r2SCAN run on monoclinic ZrO2 (P21/c), Cl on O's site next to interstitial O, charge +1, on the O site with 3 Zr at 2.05 to 2.16 Å (remark: such values missed their lab check, which had only other elements) finished: Zr 3d XPS binding energy shift from the pristine host (initial-state approximation, one atom 2.0 Å away from the defect center) = 0.49 eV, Zr 3d XPS binding energy shift from the pristine host (initial-state approximation, one atom 2.3 Å away from the defect center) = 0.31 eV, Zr 3d XPS binding energy shift from the pristine host (initial-state approximation, one atom 2.7 Å away from the defect center) = 0.30 eV, Zr 3d XPS binding energy shift from the pristine host (initial-state approximation, one atom 3.3 Å away from the defect center) = 0.44 eV
r2SCAN run on HfZrO4 (Pc), Mg on Hf's site next to a vacancy of O, polar orthorhombic phase, Hf and Zr in alternate (001) planes, charge -2, on the O site with 2 Hf at 2.13 to 2.25 Å and 2 Zr at 2.13 to 2.26 Å (remark: such values missed their lab check, which had only other elements) finished: Zr 3d XPS binding energy shift from the pristine host (initial-state approximation, one atom 2.7 Å away from the defect center) = -0.84 eV, Zr 3d XPS binding energy shift from the pristine host (initial-state approximation, one atom 2.9 Å away from the defect center) = -0.67 eV